Computed values

| Formula | System | Theory | Remark | Result |
|---|---|---|---|---|
| a-In–Ga–Zn–O with cation ratio In:Ga:Zn = 3:2:1 | O atom (bonded to 2 Ga and 1 Zn; 2.23 Å from the defect) at interstitial H (charge +1; as a hydroxyl; nearest metals Ga at 2.4 Å, Zn at 2.7 Å, In at 2.7 Å, Ga at 2.8 Å and In at 3.2 Å) | HSE06 on r²SCAN geometries | such values missed their lab check; a learned potential made the glass | ¹⁷O NMR quadrupolar coupling parameter C_Q 6.14 MHz |
| amorphous InZnO_x (In/Zn = 1/1) | O atom (bonded to 1 In and 3 Zn; 3.15 Å from the defect) at an O vacancy (charge 0; the missing O was bonded to 1 In and 3 Zn; nearest metals In at 1.9 Å, Zn at 2.0 Å, Zn at 2.3 Å, Zn at 2.4 Å and In at 2.9 Å) | HSE06 on r²SCAN geometries | such values missed their lab check; a learned potential made the glass; it may ionize in a larger cell | ¹⁷O NMR quadrupolar coupling parameter C_Q -1.81 MHz |
| a-In–Ga–Zn–O with cation ratio In:Ga:Zn = 1:4:1 | O atom (bonded to 3 Ga; 2.99 Å from the defect) at an O vacancy holding one H (charge +1; as H on metal; the missing O was bonded to 1 In and 3 Ga; nearest metals Ga at 1.9 Å, Ga at 2.1 Å, Ga at 2.5 Å, In at 2.5 Å and Ga at 3.2 Å) | LAK on r²SCAN geometries | such values missed their lab check; a learned potential made the glass | ¹⁷O NMR quadrupolar coupling parameter C_Q 4.91 MHz |
| amorphous GaZnO_x (Ga/Zn = 5/1) | O atom (bonded to 4 Ga; to 3 Ga without the defect; 2.94 Å from the defect) at an O vacancy with one H 2.9 Å away (charge -1; as H on metal; the missing O was bonded to 3 Ga; the metals nearest to the vacant site are Ga at 1.6 Å, Ga at 1.6 Å, Ga at 2.1 Å, Ga at 3.4 Å and Ga at 3.4 Å) | r2SCAN | such values missed their lab check; a learned potential made the glass; metals trap two of the electrons; the sign means little, as η is near 1 | ¹⁷O NMR quadrupolar coupling parameter C_Q 2.47 MHz; EFG tensor asymmetry 0.96 |
| amorphous GaZnO_x (Ga/Zn = 1/2) | O atom (bonded to 1 Ga and 2 Zn at 1.83 to 1.92 Å), undefected host, quenched structure no. 5 | r2SCAN | such values missed their lab check; a learned potential made the glass | ¹⁷O NMR quadrupolar coupling parameter C_Q 3.83 MHz; EFG tensor asymmetry 0.57 |
| a-InGaZnO<sub>4</sub> (low density, 4.75 g/cc) | O atom (bonded to 1 Ga and 2 Zn; 3.82 Å from the defect) at interstitial H (charge -1; as a hydroxyl; nearest metals Zn at 2.6 Å, Zn at 2.7 Å, In at 3.0 Å, Ga at 3.5 Å and In at 3.8 Å) | r2SCAN | such values missed their lab check; a learned potential made the glass; the structure isn't a minimum in HSE06; metals trap two of the electrons, and in HSE06 such forms are almost never as stable as charge +1; includes a lasting rearrangement of the glass | ¹⁷O NMR quadrupolar coupling parameter C_Q 5.68 MHz; EFG tensor asymmetry 0.36 |
| amorphous In-Ga-Zn oxide (In:Ga:Zn = 1:3:6) | O atom (bonded to 1 Ga and 3 Zn; 3.29 Å from the defect) at interstitial H (charge -1; as a hydroxyl; nearest metals Zn at 2.5 Å, Ga at 2.5 Å, Zn at 2.5 Å, Ga at 2.7 Å and Zn at 3.0 Å) | LAK on r²SCAN geometries | such values missed their lab check; a learned potential made the glass; metals trap two of the electrons, and in HSE06 such forms are almost never as stable as charge +1; includes a lasting rearrangement of the glass | ¹⁷O NMR quadrupolar coupling parameter C_Q 2.13 MHz |
| amorphous In-Zn oxide (In:Zn = 2:1) | O atom (bonded to 3 In and 1 Zn at 1.99 to 2.23 Å), defect-free, quenched sample 6 | HSE06 on r²SCAN geometries | such values missed their lab check; a learned potential made the glass | ¹⁷O NMR quadrupolar coupling parameter C_Q 3.75 MHz |
| amorphous InGaO_x (In/Ga = 3/1) | O atom (bonded to 4 In; 2.75 Å from the defect) at interstitial H (charge +1; as a hydroxyl; nearest metals Ga at 2.4 Å, In at 2.6 Å, In at 2.7 Å, In at 2.8 Å and In at 3.1 Å) | r2SCAN | such values missed their lab check; a learned potential made the glass; the sign means little, as η is near 1 | ¹⁷O NMR quadrupolar coupling parameter C_Q 2.42 MHz; EFG tensor asymmetry 1 |
| a-In–Ga–Zn–O with cation ratio In:Ga:Zn = 1:2:1 | O atom (bonded to 2 Ga and 1 Zn; to 2 Ga and 2 Zn without the defect; 3.46 Å from the defect) at an O vacancy with one H 3.3 Å away (charge -1; as H on metal; the missing O was bonded to 2 Ga and 1 Zn; the metals nearest to the vacant site are In at 1.5 Å, Ga at 1.8 Å, Zn at 2.1 Å, In at 3.2 Å and Ga at 3.3 Å) | r2SCAN | such values missed their lab check; a learned potential made the glass; metals trap two of the electrons, and in HSE06 such forms are almost never as stable as charge +1 | ¹⁷O NMR quadrupolar coupling parameter C_Q 4.32 MHz; EFG tensor asymmetry 0.73 |
| amorphous InZnO_x (In/Zn = 5/1) | O atom (bonded to 4 In and 1 Zn; 3.46 Å from the defect) at an O vacancy (charge +2; the missing O was bonded to 2 In and 1 Zn; nearest metals Zn at 2.3 Å, In at 2.5 Å, In at 2.9 Å, Zn at 3.2 Å and In at 3.2 Å) | r2SCAN | such values missed their lab check; a learned potential made the glass | ¹⁷O NMR quadrupolar coupling parameter C_Q -2.03 MHz; EFG tensor asymmetry 0.61 |
| amorphous GaZnO_x (Ga/Zn = 1/1) | O atom (of a hydroxyl; neighbours Ga at 1.86 Å (which has 4 O), Zn at 2.16 Å (4 O), Zn at 2.20 Å (4 O); H at 1.046 Å; 1.05 Å from the defect) at interstitial H (charge -1; as a hydroxyl; nearest metals Ga at 2.3 Å, Zn at 2.4 Å, Zn at 2.6 Å, Zn at 2.7 Å and Zn at 2.9 Å) | HSE06 on r²SCAN geometries | such values missed their lab check; a learned potential made the glass; metals trap two of the electrons; the sign means little, as η is near 1 | ¹⁷O NMR quadrupolar coupling parameter C_Q 3.82 MHz; EFG tensor asymmetry 0.75 |
| amorphous Ga2O3 | O atom (bonded to 3 Ga; 2.50 Å from the defect) at interstitial H (charge -1; as H on metal; nearest metals Ga at 1.6 Å, Ga at 2.5 Å, Ga at 3.0 Å, Ga at 3.2 Å and Ga at 3.3 Å) | HSE06 on r²SCAN geometries | such values missed their lab check; a learned potential made the glass; usually not the lowest form at this charge; includes a lasting rearrangement of the glass | ¹⁷O NMR quadrupolar coupling parameter C_Q 6.55 MHz |
| amorphous InGaO_x (In/Ga = 1/5) | O atom (bonded to 3 Ga at 1.88 to 2.18 Å), undefected host, quenched structure no. 4 | HSE06 on r²SCAN geometries | such values missed their lab check; a learned potential made the glass | ¹⁷O NMR quadrupolar coupling parameter C_Q 4.23 MHz |
| a-In–Ga–Zn–O with cation ratio In:Ga:Zn = 10:1:1 | O atom (bonded to 4 In; 3.42 Å from the defect) at interstitial H (charge -1; as a hydroxyl; nearest metals In at 2.5 Å, In at 2.7 Å, In at 2.8 Å, Ga at 2.8 Å and Ga at 2.9 Å) | LAK on r²SCAN geometries | such values missed their lab check; a learned potential made the glass; it may ionize in a larger cell; metals trap two of the electrons, and in HSE06 such forms are almost never as stable as charge +1 | ¹⁷O NMR quadrupolar coupling parameter C_Q 2.54 MHz |
| amorphous In<sub>2</sub>O<sub>3</sub> | O atom (bonded to 4 In; 2.49 Å from the defect) at an O vacancy holding two H (charge 0; as two H on metals; the missing O was bonded to 4 In; nearest metals In at 2.0 Å, In at 2.2 Å, In at 2.3 Å, In at 2.4 Å and In at 3.3 Å) | LAK on r²SCAN geometries | such values missed their lab check; a learned potential made the glass | ¹⁷O NMR quadrupolar coupling parameter C_Q 1.63 MHz |
| amorphous In-Ga oxide (In:Ga = 1:2) | O atom (bonded to 1 In and 2 Ga; 3.17 Å from the defect) at interstitial H (charge +1; as a hydroxyl; nearest metals Ga at 2.4 Å, Ga at 2.5 Å, In at 3.0 Å, Ga at 3.2 Å and Ga at 3.3 Å) | LAK on r²SCAN geometries | such values missed their lab check; a learned potential made the glass; includes a lasting rearrangement of the glass | ¹⁷O NMR quadrupolar coupling parameter C_Q 4.94 MHz |
| amorphous In-Ga-Zn oxide (In:Ga:Zn = 2:3:1) | O atom (bonded to 2 In and 1 Ga; to 2 In, 1 Ga and 1 Zn without the defect; 3.06 Å from the defect) at an O vacancy (charge +2; the missing O was bonded to 1 In and 2 Ga; nearest metals Ga at 2.2 Å, In at 2.2 Å, Ga at 2.8 Å, Zn at 3.0 Å and In at 3.1 Å) | LAK on r²SCAN geometries | such values missed their lab check; a learned potential made the glass | ¹⁷O NMR quadrupolar coupling parameter C_Q 3.81 MHz |
| a-In–Ga–Zn–O with cation ratio In:Ga:Zn = 1:3:2 | O atom (bonded to 2 Ga and 1 Zn at 1.85 to 2.04 Å), undefected host, quenched structure no. 6 | HSE06 on r²SCAN geometries | such values missed their lab check; a learned potential made the glass | ¹⁷O NMR quadrupolar coupling parameter C_Q 5.87 MHz |
| amorphous InZnO_x (In/Zn = 1/3) | O atom (bonded to 1 In and 3 Zn; 2.73 Å from the defect) at interstitial H (charge -1; as H on metal; nearest metals Zn at 1.5 Å, Zn at 1.8 Å, Zn at 2.1 Å, Zn at 2.7 Å and Zn at 3.1 Å) | LAK on r²SCAN geometries | such values missed their lab check; a learned potential made the glass; usually not the lowest form at this charge | ¹⁷O NMR quadrupolar coupling parameter C_Q -1.80 MHz |
| amorphous InGaO_x (In/Ga = 2/1) | O atom (bonded to 2 In and 1 Ga; 3.58 Å from the defect) at an O vacancy with one H 4.4 Å away (charge +1; as H on metal; the missing O was bonded to 1 In and 2 Ga; the metals nearest to the vacant site are Ga at 2.1 Å, Ga at 2.5 Å, In at 2.7 Å, In at 3.1 Å and Ga at 3.2 Å) | HSE06 on r²SCAN geometries | such values missed their lab check; a learned potential made the glass | ¹⁷O NMR quadrupolar coupling parameter C_Q 4.30 MHz |
| a-In–Ga–Zn–O with cation ratio In:Ga:Zn = 5:1:3 | O atom (bonded to 2 In and 2 Zn at 1.97 to 2.15 Å), undefected host, quenched structure no. 6 | r2SCAN | such values missed their lab check; a learned potential made the glass | ¹⁷O NMR quadrupolar coupling parameter C_Q 3.60 MHz; EFG tensor asymmetry 0.17 |
| amorphous GaZnO_x (Ga/Zn = 1/5) | O atom (bonded to 1 Ga and 3 Zn at 1.94 to 2.05 Å), undefected host, quenched structure no. 3 | HSE06 on r²SCAN geometries | such values missed their lab check; a learned potential made the glass | ¹⁷O NMR quadrupolar coupling parameter C_Q -2.63 MHz |
| a-In–Ga–Zn–O with cation ratio In:Ga:Zn = 4:1:1 | O atom (bonded to 3 In; 2.78 Å from the defect) at an O vacancy holding one H (charge +1; as H on metal; the missing O was bonded to 3 In; nearest metals In at 2.1 Å, In at 2.2 Å, In at 2.9 Å, In at 3.7 Å and In at 3.7 Å) | HSE06 on r²SCAN geometries | such values missed their lab check; a learned potential made the glass | ¹⁷O NMR quadrupolar coupling parameter C_Q 4.87 MHz |